First-principles data

compound; space group; system; method; result
VZrTi2Ge2; P-4m2, no. 115; biaxially strained by -1.5% in the (001) plane; HSE06; lowest optical-branch frequency at the BZ center (negative for an imaginary mode) 119.5 1/cm
CsKAg2O4; C2; -; r2SCAN+D3(BJ); "lowest optical-branch frequency at the BZ center (negative for an imaginary mode) 56.46 1/cm; direction-averaged optical dielectric constant 3.742; n∞ (orientational average) 1.935"
TiHf3C4; Pm-3m, no. 221; -; PET-OMAD-S (machine-learned potential); lowest optical-branch frequency at the BZ center (negative for an imaginary mode) 137.7 1/cm
Zn5MgS4Se2; P3m1, no. 156; biaxially strained by +2% in the (0001) plane; PBEsol; "lowest optical-branch frequency at the BZ center (negative for an imaginary mode) 35.00 1/cm; direction-averaged optical dielectric constant 6.112; n∞ (orientational average) 2.472; double refraction (ne − no) -0.035"
Zr2TiAu; P4/mmm; -0.8% biaxial strain in the (100) plane; HSE06; lowest optical-branch frequency at the BZ center (negative for an imaginary mode) 91.61 1/cm
Ag2Ba; P6/mmm, no. 191; -; PBEsol; lowest optical-branch frequency at the BZ center (negative for an imaginary mode) 68.30 1/cm
zinc oxide; F-43m, no. 216; -1.2% strain applied along the [001] axis; PET-OMAD-S (machine-learned potential); lowest optical-branch frequency at the BZ center (negative for an imaginary mode) 376.6 1/cm
PbFe; P6/mmm, no. 191; -; PBEsol; lowest optical-branch frequency at the BZ center (negative for an imaginary mode) 55.12 1/cm